rhombohedral PdGe2Te4 in R-3m was studied in HSE06, where its calculated SOC-corrected band gap equals 0.00 eV.